Within r2SCAN, Hf₃Zr₂Mn (Cmmm, no. 65) is found to have an absorptive part of the interband relative permittivity at 0.5 eV of 64, an absorptive part of the interband relative permittivity at 0.75 eV of 53, an absorptive part of the interband relative permittivity at 1 eV of 37, an absorptive part of the interband relative permittivity at 1.25 eV of 31, an absorptive part of the interband relative permittivity at 1.5 eV of 28 and an absorptive part of the interband relative permittivity at 2 eV of 23. Within r2SCAN, ScIn₃F₆ (I4/m, no. 87) is found to have a heat of formation of -2.71 eV atom⁻¹. CsKSeO₃ (P3̄m1, no. 164) was studied in r²SCAN shifted to the HSE06 gap, where its absorption threshold for vertical transitions at α = 1 μm⁻¹ equals 5.77 eV, its computed blueshift of the absorption onset from the bandgap equals 0.18 eV, its absorption threshold for vertical transitions at α = 10 μm⁻¹ equals 5.81 eV, its direct absorption coefficient at 589 nm equals 0.00 per μm and its η_max of an ideal 0.5 μm thick solar cell (direct transitions only) equals 0.0 %. La₂AuGa₇ (P4̄m2, no. 115) was studied in r2SCAN, where its hyperbolic bandwidth equals 0.00 eV and its mean ε2 over 800–2500 nm (interband only, no Drude term) equals 53. Ti₂WSi₆ (C222, no. 21) was studied in r2SCAN, where its unscreened Drude plasma energy equals 3.73 eV, its smallest principal value of unscreened ħω_p equals 3.54 eV, its lowest-energy plasmon equals 20.53 eV, its solar-weighted absorptance of an optically thick sample equals 50 %, its fraction of daylight transmitted by a 10-nm-thick film equals 22 % and its hyperbolic bandwidth equals 0.00 eV. La2RhCu3 (Pmm2) was studied in r2SCAN, where its NN Cu–Cu separation equals 2.42 angstrom, its shortest Rh–Cu bond length equals 2.51 angstrom, its shortest La–Cu bond length equals 3.09 angstrom and its shortest La–Rh bond length equals 3.11 angstrom. Within r²SCAN+rVV10, La₄Bi₂SbP (P2/m, no. 10) is found to have an atomic volume of 33.7 Å³/atom. BaSe2O5 (C2/c) was studied in r²SCAN with spin–orbit coupling, where its spin splitting of the valence band equals 0.00 meV, its linear-in-k valence-band spin-splitting parameter equals 0.00 eV Å, its spin-orbit-induced spin splitting in the conduction band equals 0.00 meV and its linear spin-splitting coefficient of the conduction band equals 0.00 eV Å. Within GW (G₀W₀@r²SCAN), MgZnSe₂ (I4̄2d, no. 122) is found to have a computed Eg of 3.67 eV. Within r2SCAN, ScMg₃Au₂ (Pmc2₁, no. 26) is found to have a single-crystal elastic constant C11 of 98.1 GPa, a single-crystal elastic constant C12 of 70.5 GPa, a single-crystal elastic constant C13 of 75.1 GPa, a single-crystal elastic constant C22 of 119 GPa, a single-crystal elastic constant C23 of 52.6 GPa and a single-crystal elastic constant C33 of 74.5 GPa. Within HSE06, Co₂(OH)₃Br (C2/m, no. 12) is found to have a computed smallest direct gap of 4.30 eV. Bi₃BO₆ (Pnma, no. 62) was studied in HSE06, where its computed Eg equals 3.23 eV. Within r2SCAN, YRhSb (P6̄2m, no. 189) is found to have an antimony 5p occupation number per atom of 3.5 and an occupied Sb 5p band center relative to the Fermi level of -3.81 eV. Within r2SCAN, Zn(HSO₄)₂ (P2₁/c, no. 14) is found to have a computed Eg of 5.77 eV. AgMnTe₂ (Ibam, no. 72) was studied in r²SCAN+rVV10, where its worst-axis resistivity scaling figure of merit ρ0 × λ equals 51.5 ×10⁻¹⁶ Ω m² and its degree of transport spin polarisation equals 100 %. CsAuC₂ (P4/mmm, no. 123) was studied in r²SCAN shifted to the HSE06 gap with spin–orbit coupling, where its computed blueshift of the absorption onset from the bandgap equals 0.20 eV, its absorption threshold for vertical transitions at α = 10 μm⁻¹ equals 2.97 eV, its direct absorption coefficient at 589 nm equals 0.00 per μm and its η_max of an ideal 0.5 μm thick solar cell (direct transitions only) equals 9.8 %. SrGd₂Co₂O₇ (P2₁, no. 4) was studied in r²SCAN+U, where its electron effective mass m* equals 12.00 mₑ. Y₂NiSn₃ (Cm, no. 8) was studied in r2SCAN, where its g(EF) equals 0.65 per eV per atom. Within r2SCAN, PdRuO₄ (P2₁/c, no. 14) is found to have a distance to the convex hull of 0.0 meV atom⁻¹, a cohesive energy per atom of 4.48 eV atom⁻¹ and a crystallographic density Dx of 7.09 g/cm³. Within r2SCAN, LaY₂Sc₂ (P4/mbm, no. 127) is found to have an optical absorption per unit volume of a small spherical particle in water between 400 and 700 nm of 19 μm²/μm³ and an optical absorption per unit volume of a small spherical particle in water between 700 and 1350 nm of 4.5 μm²/μm³. Within r2SCAN, CaLa₄Pt₄ (I4/m, no. 87) is found to have an atomic volume of 29.6 Å³/atom. Within r2SCAN, Zr3Ir2Au3 (P-62m) is found to have a hyperbolic bandwidth of 0.00 eV and a mean ε2 over 800–2500 nm (interband only, no Drude term) of 46. Within r2SCAN, La2IrPdZn (P4/nmm) is found to have a shortest Pd–Zn bond length of 2.63 angstrom and a shortest La–Ir bond length of 2.70 angstrom. BaAg₂Te₂ (P3̄m1, no. 164) was studied in r²SCAN+rVV10, where its hydrostatic pressure coefficient of the energy gap equals 50.3 meV/GPa, its computed dE_g/d ln V equals -2.21 eV, its computed derivative of the smallest direct gap with respect to ln V equals -2.21 eV and its bulk modulus B equals 44.0 GPa.